Simulation summary

[SevenNet-l3i5 (machine-learned potential)] Zr8N3O2 (C2/m): shear modulus (Hill average) = 69.29 GPa, Young's modulus (Hill average) = 184.9 GPa, Poisson's ratio (Hill average) = 0.334, longitudinal speed of sound in a polycrystal = 6.302 km/s, transverse speed of sound in a polycrystal = 3.146 km/s, elastic Debye temperature = 429.3 K
[PET-OMat-S (machine-learned potential)] La₅GdPtMg₂ (Amm2): shear modulus (Hill average) = 15.35 GPa, Young's modulus (Hill average) = 39.11 GPa, highest zone-centre vibration of the computed cell = 187.9 cm⁻¹, Poisson's ratio (Hill average) = 0.274, longitudinal speed of sound in a polycrystal = 2.790 km/s, transverse speed of sound in a polycrystal = 1.558 km/s